Calculated properties

With DFT (r2SCAN), we obtain for ordered Ba0.25Sr0.75LaNSe [P1] a mean shortest distance from Sr to any other atom of 2.713 Å.